DFT results

crystal & space group & theory & computed electronic band gap [eV] \\
\hline
Ag2TeBr6 & R-3 & rVV10 & 1.67 \\
niobium diantimonide (NbSb2) & Immm & HSEsol+SOC & 0.00 \\